DFT results

With r²SCAN, we obtain for Ba2Pd4AuGa3 (space group No. 115) an absorption cross section per unit volume of a small sphere in water from 400 to 700 nm of 26 μm²/μm³ and an absorption cross section per unit volume of a small sphere in water from 700 to 1350 nm of 6.1 μm²/μm³.
With r²SCAN, we obtain for Ba2Pd3CuSn4 (space group No. 115) an absorption cross section per unit volume of a small sphere in water from 400 to 700 nm of 32 μm²/μm³ and an absorption cross section per unit volume of a small sphere in water from 700 to 1350 nm of 5.5 μm²/μm³.
Calculations on Ti3Ta (space group No. 63) with r²SCAN yield an absorption cross section per unit volume of a small sphere in water from 400 to 700 nm of 12 μm²/μm³ and an absorption cross section per unit volume of a small sphere in water from 700 to 1350 nm of 4.7 μm²/μm³.
With r²SCAN, we obtain for BaPdZn2Ga (space group P4/mmm) an absorption cross section per unit volume of a small sphere in water from 400 to 700 nm of 15 μm²/μm³ and an absorption cross section per unit volume of a small sphere in water from 700 to 1350 nm of 5.2 μm²/μm³.
With r²SCAN, we obtain for PdAl6Si2 (space group No. 189) an absorption cross section per unit volume of a small sphere in water from 400 to 700 nm of 6.3 μm²/μm³ and an absorption cross section per unit volume of a small sphere in water from 700 to 1350 nm of 2.8 μm²/μm³.
With r²SCAN, we obtain for Zr2ZnAs (space group No. 38) an absorption cross section per unit volume of a small sphere in water from 400 to 700 nm of 14 μm²/μm³ and an absorption cross section per unit volume of a small sphere in water from 700 to 1350 nm of 6.0 μm²/μm³.
With r²SCAN, we obtain for Sr2MgAg4In3 (space group No. 115) an absorption cross section per unit volume of a small sphere in water from 400 to 700 nm of 35 μm²/μm³ and an absorption cross section per unit volume of a small sphere in water from 700 to 1350 nm of 4.0 μm²/μm³.
Calculations on La2SnN (space group No. 66) with r²SCAN+rVV10 yield an absorption cross section per unit volume of a small sphere in water from 400 to 700 nm of 19 μm²/μm³ and an absorption cross section per unit volume of a small sphere in water from 700 to 1350 nm of 10 μm²/μm³.
Calculations on CaLa4Y3Te8 (space group No. 166) with r²SCAN+rVV10 yield an absorption cross section per unit volume of a small sphere in water from 400 to 700 nm of 18 μm²/μm³ and an absorption cross section per unit volume of a small sphere in water from 700 to 1350 nm of 24 μm²/μm³.
Calculations on BaAg4In (space group F-43m) with r²SCAN yield an absorption cross section per unit volume of a small sphere in water from 400 to 700 nm of 22 μm²/μm³ and an absorption cross section per unit volume of a small sphere in water from 700 to 1350 nm of 5.4 μm²/μm³.
Calculations on Sr2Au6ZnSi (space group No. 166) with r²SCAN yield an absorption cross section per unit volume of a small sphere in water from 400 to 700 nm of 25 μm²/μm³ and an absorption cross section per unit volume of a small sphere in water from 700 to 1350 nm of 5.8 μm²/μm³.
With r²SCAN, we obtain for MnRuRhZn (space group No. 216) an absorption cross section per unit volume of a small sphere in water from 400 to 700 nm of 11 μm²/μm³ and an absorption cross section per unit volume of a small sphere in water from 700 to 1350 nm of 3.4 μm²/μm³.